Formula & Space group & Theory & Result \\
\hline
BaZnAsH & P3m1 & r2SCAN + SOC & spin-orbit-induced spin splitting in the valence band 19 meV; spin splitting of the conduction band 0.00 meV; k-linear conduction-band spin-splitting coefficient 0.14 eV Å \\
monoclinic SrLaTcN₄ & P2₁/m, monoclinic & r2SCAN + SOC & spin-orbit-induced spin splitting in the valence band 0.00 meV; valence-band spin-splitting strength αv 0.00 eV Å; spin splitting of the conduction band 0.00 meV; k-linear conduction-band spin-splitting coefficient 0.00 eV Å \\
trigonal AsSeCl & P3m1, trigonal & r2SCAN + SOC & spin-orbit-induced spin splitting in the valence band 120 meV; spin splitting of the conduction band 14 meV; k-linear conduction-band spin-splitting coefficient 0.53 eV Å \\
monoclinic Ca₂Mg₃H₁₀ & C2/m, monoclinic & r2SCAN + SOC & spin-orbit-induced spin splitting in the valence band 0.00 meV; valence-band spin-splitting strength αv 0.00 eV Å; spin splitting of the conduction band 0.00 meV; k-linear conduction-band spin-splitting coefficient 0.00 eV Å \\
NaLiWS4 & Cmcm & r2SCAN + SOC & spin-orbit-induced spin splitting in the valence band 0.00 meV; valence-band spin-splitting strength αv 0.00 eV Å; spin splitting of the conduction band 0.00 meV; k-linear conduction-band spin-splitting coefficient 0.00 eV Å \\
monoclinic K₂GeCl₄F₂ & C2/m, monoclinic & r2SCAN + SOC & spin-orbit-induced spin splitting in the valence band 0.00 meV; valence-band spin-splitting strength αv 0.00 eV Å; spin splitting of the conduction band 0.00 meV; k-linear conduction-band spin-splitting coefficient 0.00 eV Å \\
monoclinic CsAuI₂ & C2/m, monoclinic & r2SCAN + SOC & spin-orbit-induced spin splitting in the valence band 0.00 meV; valence-band spin-splitting strength αv 0.00 eV Å; spin splitting of the conduction band 0.00 meV; k-linear conduction-band spin-splitting coefficient 0.00 eV Å \\
triclinic C₁₂H₁₀Br₃N₂Sb & P-1, triclinic & r2SCAN + SOC & spin-orbit-induced spin splitting in the valence band 0.00 meV; valence-band spin-splitting strength αv 0.00 eV Å; spin splitting of the conduction band 0.00 meV; k-linear conduction-band spin-splitting coefficient 0.00 eV Å \\